First-principles data

Q: What does DFT (r2SCAN) give for K2NiF4-type Ba₂RuO₄ (I4/mmm) (remark: the magnetic order is undecided)?
A: The maximum on-site magnetic moment is 1.14 μB, the magnetic polarization J is 0.22 T, the unsigned degree of spin polarisation at E_F is 92 % and the FM stabilisation energy against the most favourable competing order is 2 meV per magnetic atom.

Q: What does DFT (r2SCAN) give for KMo₂O₅ (Pnma)?
A: The maximum on-site magnetic moment is 1.01 μB, the magnetic polarization J is 0.00 T and the FM stabilisation energy against the most favourable competing order is -118 meV per magnetic atom.

Task: estimate the DFT (r2SCAN) result for Fe₁₅Cu₅Al₉ (Cmmm).
Answer: maximum on-site magnetic moment 2.84 μB, magnetic polarization J 0.91 T and unsigned degree of spin polarisation at E_F 20 %

Q: What does DFT (r2SCAN) give for TaMnCo₂Sb₂ (I4̄2d)?
A: The maximum on-site magnetic moment is 3.94 μB, the magnetic polarization J is 0.45 T, the unsigned degree of spin polarisation at E_F is 100 % and the FM stabilisation energy against the most favourable competing order is 63 meV per magnetic atom.

Task: estimate the r2SCAN+rVV10 result for Pb8Tb18MgI18 (P-3m1) (remark: 4f moments left out; the magnetic order is undecided).
Answer: maximum on-site magnetic moment 0.10 μB, magnetic polarization J 0.01 T and unsigned degree of spin polarisation at E_F 0.00 %

Task: estimate the r2SCAN+U result for CsLiNi₁₂Sb₂O₁₈ (Cm).
Answer: maximum on-site magnetic moment 1.67 μB, magnetic polarization J 0.00 T and FM stabilisation energy against the most favourable competing order -65 meV per magnetic atom

Q: What does DFT (r2SCAN) give for HfTiTl₂ (I4/mmm)?
A: The maximum on-site magnetic moment is 0.86 μB, the magnetic polarization J is 0.00 T, the unsigned degree of spin polarisation at E_F is 0.00 % and the FM stabilisation energy against the most favourable competing order is -17.3 meV per magnetic atom.

Q: What does SCAN give for Bi2Rh2O7 (Fd-3m) (remark: the magnetic order is undecided)?
A: The maximum on-site magnetic moment is 0.08 μB, the magnetic polarization J is 0.04 T, the unsigned degree of spin polarisation at E_F is 12 % and the FM stabilisation energy against the most favourable competing order is 2 meV per magnetic atom.

Q: What does DFT (r2SCAN) give for LiGdAg₃Ir₃(SO₄)₈ (P1̄) (remark: the magnetic order is undecided)?
A: The maximum on-site magnetic moment is 6.87 μB, the magnetic polarization J is 0.14 T and the FM stabilisation energy against the most favourable competing order is 0.0 meV per magnetic atom.

Task: estimate the DFT (r2SCAN) result for Tb₄Zr₂N₅ (P3̄m1) (remark: 4f moments left out).
Answer: maximum on-site magnetic moment 0.09 μB, magnetic polarization J 0.00 T, unsigned degree of spin polarisation at E_F 0.00 % and FM stabilisation energy against the most favourable competing order -10 meV per magnetic atom

Q: What does DFT (r2SCAN) give for Sc₄CoNi₄Si (P4/m)?
A: The maximum on-site magnetic moment is 1.34 μB, the magnetic polarization J is 0.06 T, the unsigned degree of spin polarisation at E_F is 11 % and the FM stabilisation energy against the most favourable competing order is 9.9 meV per magnetic atom.

Q: What does r2SCAN+U give for FeNbO4 (C2/m)?
A: The maximum on-site magnetic moment is 3.93 μB, the magnetic polarization J is 0.00 T and the FM stabilisation energy against the most favourable competing order is -86 meV per magnetic atom.

Task: estimate the DFT (r2SCAN) result for Rb₂PuO₄ (I4/mmm).
Answer: maximum on-site magnetic moment 1.90 μB and magnetic polarization J 0.00 T

Q: What does DFT (r2SCAN) give for Sc6Ga2N (Fm-3m) (remark: the magnetic order is undecided)?
A: The maximum on-site magnetic moment is 0.08 μB, the magnetic polarization J is 0.08 T, the unsigned degree of spin polarisation at E_F is 4 % and the FM stabilisation energy against the most favourable competing order is 1 meV per magnetic atom.

Q: What does DFT (r2SCAN) give for NaMn5Ir4As (P4/nmm)?
A: The maximum on-site magnetic moment is 3.75 μB, the magnetic polarization J is 0.00 T, the unsigned degree of spin polarisation at E_F is 0.00 % and the FM stabilisation energy against the most favourable competing order is -213 meV per magnetic atom.

Q: What does DFT (r2SCAN) give for NaFePt2 (Pnma)?
A: The maximum on-site magnetic moment is 3.33 μB, the magnetic polarization J is 0.00 T, the unsigned degree of spin polarisation at E_F is 0.00 % and the FM stabilisation energy against the most favourable competing order is -44 meV per magnetic atom.

Q: What does r2SCAN+rVV10 give for CsTa₂V₄Sb₆ (C2/m)?
A: The maximum on-site magnetic moment is 0.65 μB, the magnetic polarization J is 0.00 T, the unsigned degree of spin polarisation at E_F is 0.00 % and the FM stabilisation energy against the most favourable competing order is -4 meV per magnetic atom.

Q: What does r2SCAN+rVV10 give for CsTi₉Sb₆Te₆ (P3̄1m) (remark: the magnetic order is undecided)?
A: The maximum on-site magnetic moment is 0.44 μB, the magnetic polarization J is 0.04 T, the unsigned degree of spin polarisation at E_F is 45 % and the FM stabilisation energy against the most favourable competing order is -10 meV per magnetic atom.

Q: What does DFT (r2SCAN) give for Co₅NbTe₄ (Cm)?
A: The maximum on-site magnetic moment is 1.88 μB and the magnetic polarization J is 0.12 T.

Q: What does DFT (r2SCAN) give for RbTi₂W₃N₆ (P6̄m2) (remark: the magnetic order is undecided)?
A: The maximum on-site magnetic moment is 0.30 μB, the magnetic polarization J is 0.09 T, the unsigned degree of spin polarisation at E_F is 8 % and the FM stabilisation energy against the most favourable competing order is 0.0 meV per magnetic atom.

Task: estimate the DFT (r2SCAN) result for Ca₉In₃O₂ (C2/m).
Answer: maximum on-site magnetic moment 0.11 μB, magnetic polarization J 0.02 T and unsigned degree of spin polarisation at E_F 2 %

Q: What does DFT (r2SCAN) give for Sc2FeCo3 (R-3m)?
A: The maximum on-site magnetic moment is 2.60 μB, the magnetic polarization J is 0.70 T, the unsigned degree of spin polarisation at E_F is 51 % and the FM stabilisation energy against the most favourable competing order is 105 meV per magnetic atom.

Task: estimate the DFT (r2SCAN) result for Ba₁₆Ru₃O₂₀ (Immm) (remark: the magnetic order is undecided).
Answer: maximum on-site magnetic moment 1.27 μB, magnetic polarization J 0.00 T, unsigned degree of spin polarisation at E_F 0.00 % and FM stabilisation energy against the most favourable competing order -1 meV per magnetic atom

Task: estimate the DFT (r2SCAN) result for ScTaGe (P4/nmm).
Answer: maximum on-site magnetic moment 0.25 μB, magnetic polarization J 0.12 T, unsigned degree of spin polarisation at E_F 24 % and FM stabilisation energy against the most favourable competing order 7 meV per magnetic atom

Q: What does DFT (r2SCAN) give for Rb3MnCr4Sb2O14 (P-1)?
A: The maximum on-site magnetic moment is 3.30 μB, the magnetic polarization J is 0.00 T and the FM stabilisation energy against the most favourable competing order is -16 meV per magnetic atom.

Task: estimate the r2SCAN+U result for Mg₂MoO₄ (P4₁22).
Answer: maximum on-site magnetic moment 1.08 μB, magnetic polarization J 0.00 T and FM stabilisation energy against the most favourable competing order -44 meV per magnetic atom

Q: What does r2SCAN+U give for VWO₅ (P1̄) (remark: the magnetic order is undecided)?
A: The maximum on-site magnetic moment is 0.71 μB, the magnetic polarization J is 0.13 T and the FM stabilisation energy against the most favourable competing order is 0.5 meV per magnetic atom.

Task: estimate the DFT (r2SCAN) result for Gd₂Te₂Se (R3̄m).
Answer: maximum on-site magnetic moment 7.03 μB, magnetic polarization J 0.00 T and FM stabilisation energy against the most favourable competing order -4 meV per magnetic atom

Task: estimate the DFT (r2SCAN) result for FeVSi₂₂O₄₈ (P1) (remark: the magnetic order is undecided).
Answer: maximum on-site magnetic moment 3.66 μB, magnetic polarization J 0.06 T and FM stabilisation energy against the most favourable competing order 0.0 meV per magnetic atom

Q: What does r2SCAN+rVV10 give for KZrBi (I4/mmm)?
A: The maximum on-site magnetic moment is 0.41 μB, the magnetic polarization J is 0.00 T, the unsigned degree of spin polarisation at E_F is 0.00 % and the FM stabilisation energy against the most favourable competing order is -15 meV per magnetic atom.

Q: What does r2SCAN+rVV10 give for Mg3Mn(BF4)8 (P2/m) (remark: the magnetic order is undecided)?
A: The maximum on-site magnetic moment is 4.28 μB, the magnetic polarization J is 0.11 T and the FM stabilisation energy against the most favourable competing order is 0.0 meV per magnetic atom.

Task: estimate the DFT (r2SCAN) result for TiMnAs (Pnma).
Answer: maximum on-site magnetic moment 2.83 μB, magnetic polarization J 0.55 T, unsigned degree of spin polarisation at E_F 49 % and FM stabilisation energy against the most favourable competing order 58.6 meV per magnetic atom